Simulation summary

Q: What does DFT (PBE) give for CuMnCl4 in I-4, #82?
A: The volume is 30.6 Å³ per atom.

Q: What does r2SCAN+rVV10 give for PO2Br in Pc, #7?
A: The magnetic moment is 0.00 μB per atom.

Task: estimate the r2SCAN+rVV10 result for TiSiAs in C2/m, #12.
Answer: magnetic moment 0.00 μB per atom

Q: What does optB86b-vdW give for PbO2 in P42/nmc, #137?
A: The formation energy is -0.90 eV per atom.
When PbO2 (plattnerite, P42/mnm) is measured, the formation enthalpy is -277.4 kJ/mol, or -0.9584 eV/atom (298.15 K).

Task: estimate the DFT (r2SCAN) result for K2SeBr6 in Fm-3m.
Answer: formation energy -1.01 eV per atom

Task: estimate the DFT (r2SCAN) result for CaMgAl4 in P63mc, #186.
Answer: magnetic moment 0.00 μB per atom

Q: What does r2SCAN linear response give for AgPbBiFe2S6 in Imm2, #44?
A: The magnon bandwidth by linear response is 145 meV, the Curie-Weiss temperature by linear response is -1147 K and the magnon speed by linear response is 62.3 km/s.

Task: estimate the HSE06+D3 result for Bi2O2IBr in P4/nmm, #129.
Answer: theoretical least direct gap 2.79 eV and density 8.43 g/cm³